Computed values

Compound  Symmetry  Theory  Result  experimental value
monoclinic Ba3(O2)F4  C2/m  HSE06  calculated least direct gap 5.24 eV  -
tetragonal RuO2  P42/mnm  HSE06  calculated least direct gap 0.65 eV  -
Li4SiO4  P-43m  HSE06  calculated least direct gap 7.98 eV; density 2.61 g/cm³; energy above competing phases 188 meV/atom  Li4SiO4 (P21/m): density 2.39 g/cm³ (theoretical density)
benitoite-type KCaP3O9  -  r2SCAN0  calculated least direct gap 8.38 eV; density 2.53 g/cm³; energy above competing phases -2 meV/atom  -
hexagonal AgLaO2  P63/mmc  PBE  calculated least direct gap 2.94 eV  -
orthorhombic CoMn2O5(OH)  Pmn21  r2SCAN+rVV10  calculated least direct gap 1.13 eV  -
rhombohedral MgSiF6  R-3  r2SCAN0  calculated least direct gap 11.91 eV; density 3.10 g/cm³; energy above competing phases -72 meV/atom  -
rhombohedral MgFeS2  R-3m  r²SCAN  calculated least direct gap 0.68 eV  -
Cs2ZrF6  P-3m1  HSE06  calculated least direct gap 9.27 eV; density 4.23 g/cm³; energy above competing phases -51 meV/atom  -
tetragonal Ga2GeSe  P-4m2  HSE06  calculated least direct gap 0.83 eV  -
tetragonal TlHgCl2  I4/mmm  HSE06  calculated least direct gap 3.27 eV  -
trigonal LuCl3  P-31m  HSE06  calculated least direct gap 6.62 eV  -